DFT results

r²SCAN+rVV10 run on monoclinic C17H14BFN2O2 (space group P2_1) finished: ⟨q_Bader⟩(C) = 0.12 e, ⟨q_Bader⟩(H) = 0.13 e, ⟨q_Bader⟩(B) = 2.35 e, ⟨q_Bader⟩(O) = -1.34 e, ⟨q_Bader⟩(N) = -1.34 e, ⟨q_Bader⟩(F) = -0.85 e
r2SCAN meta-GGA run on orthorhombic Pt1 Rh2 Te2 (space group Ibam) finished: computed energy band gap = 0.0 eV